DFT results

We ran optB86b-vdW on r2SCAN geometries on Sb diffusion by exchange with a vacancy in CNb [Fm-3m, No. 225] (replacing niobium, with a niobium-site vacancy as its partner) (remark: not checked against measurements; activation energies built on it missed their lab check) and found that its E_m (3D) is 4.88 eV and its highest transition-state energy among the impurity hops, referenced to the ground-state impurity–vacancy complex is 2.54 eV.
When interstitial Li (Li_i) diffusion in B2Hf [P6/mmm, No. 191] is calculated with r2SCAN meta-GGA (remark: not checked against measurements), the barrier to migration parallel to the (001) plane is 0.83 eV and the E_m (3D) is 1.81 eV.
We ran RPBE on r2SCAN geometries on interstitial Zn (Zn_i) diffusion in CMo [P-6m2, No. 187] (remark: not checked against measurements) and found that its barrier to migration parallel to the (001) plane is 1.83 eV, its E_m (3D), upper bound is 4.60 eV and its solution energy at the highest saddle point, relative to bulk Zn is 8.58 eV.
When interstitial Ru (Ru_i) diffusion in N3Ta4 [I4/mmm, No. 139] (NaCl-derived structure with ordered structural vacancies) is calculated with HSE06 on r2SCAN geometries (remark: not checked against measurements; a lower path may be missing; a hybrid on so coarse a k-mesh is unreliable in a metal), the barrier to migration parallel to the (001) plane is 3.10 eV.
When interstitial Au (Au_i) diffusion in CW2 [P-31m, No. 162] is calculated with PBEsol on r2SCAN geometries (remark: not checked against measurements), the barrier to migration parallel to the (001) plane is 1.51 eV, the E_m (3D) is 2.80 eV and the solution energy at the highest saddle point, relative to bulk Au is 7.42 eV.
When Ir diffusion by exchange with a vacancy in AlNi [Pm-3m, No. 221] (replacing nickel, with a nickel-site vacancy as its partner) is calculated with optB86b-vdW on r2SCAN geometries (remark: not checked against measurements; activation energies built on it missed their lab check), the E_m (3D) is 3.26 eV and the highest transition-state energy among the impurity hops, referenced to the ground-state impurity–vacancy complex is 3.26 eV.
When vanadium diffusion by exchange with a vacancy in AlCTi2 [P63/mmc, No. 194] (from substitutional V on the Al sublattice plus an Al vacancy, the most stable pair having V on an Ti site) is calculated with RPBE on r2SCAN geometries (remark: not checked against measurements; an upper bound; activation energies built on it missed their lab check), the barrier to migration parallel to the (001) plane is 1.08 eV and the highest transition-state energy among the impurity hops, referenced to the ground-state impurity–vacancy complex is 0.90 eV.
When V migration by the interstitial mechanism in monoclinic ZrO2 [P21/c] (path: the lowest for long-range travel along one line, charge +2) is calculated with HSE06 hybrid DFT (remark: not checked against measurements), the diffusion barrier is 2.33 eV.